First-principles data

| crystal | case | functional | result |
|---|---|---|---|
| uncharged aqueous species [In(HO$_{2}$)$_{3}$(H$_{2}$O)$_{3}$] | octahedral, singlet, ligand bound by 3 O, protonated at O ×3; ligand, in any protonation state: peroxide | B3LYP-D4/C-PCM with 12 explicit outer waters | avg. d(In–O_ligand) 2.160 Å; mean In–O(aqua) distance 2.279 Å; count of donated hydrogen bonds to outer-sphere water 6; number of hydrogen bonds accepted from outer-sphere water molecules 8 |
| aqueous [In(NO3)(OH)(H2O)4]⁺ | octahedral, singlet, ligand bound by 1 O; ligand, in any protonation state: nitrate | B3LYP-D4/C-PCM with 12 explicit outer waters | avg. d(In–O_ligand) 2.252 Å; mean bond length ⟨In–OH⟩ 2.100 Å; mean In–O(aqua) distance 2.216 Å; count of donated hydrogen bonds to outer-sphere water 8; number of hydrogen bonds accepted from outer-sphere water molecules 5 |